Task: estimate the HSE06-D3(BJ)//r²SCAN+rVV10 result for the reaction O-SiH2I* + NH3 → O-SiH2(NH2)* + HI (co-reactant's ligand exchange; following O-H* + SiH2I2 → O-SiH2I* + HI; the grafted Si is bonded to one O of the surface) on hydroxylated (101) surface of α-cristobalite SiO₂, 4.9 OH nm⁻², all single silanols (1.63 nm² surface cell) (remark: r2SCAN+rVV10 missed its lab check on barriers; a lower path may exist; the saddle covers only part of the step).
Answer: activation barrier (from the adsorbed state) 0.59 eV, transition-state energy (relative to the separated reactants) -0.11 eV, reverse barrier (from an intermediate) 0.54 eV and overall barrier (largest rise from any state to a later one, desorption included) 0.83 eV

Q: What does rev-vdW-DF2//r²SCAN+rVV10 give for the reaction Ge2H6(g) + H* → GeH3* + GeH4(g) (exchange with a surface group; the molecule's Ge atom gives one of its own H atoms to the leaving group, and takes the surface's) at a surface Si atom that is rebonded to a step on Si(001)-(2×1):H with rebonded SB steps (4.73 nm² surface cell) (remark: not checked against measurements; the saddle covers only part of the step)?
A: The activation barrier (from the adsorbed state) is 1.38 eV, the transition-state energy (relative to the separated reactants) is 1.02 eV, the reverse barrier (from the adsorbed products) is 1.40 eV and the overall barrier (largest rise from any state to a later one, desorption included) is 1.38 eV.